Calculations on the Ta_{Al} defect in ordered Ga0.75Al0.25P in P-43m (an ordered alloy) with HSE06 yield a nearest-neighbour Ta–P distance, charge state +1 of 2.41 Å, an off-center displacement of Ta (charge state +1) of 0.01 Å, a nearest-neighbour Ta–P distance, charge state 0 of 2.43 Å and an off-center displacement of Ta (charge state 0) of 0.01 Å.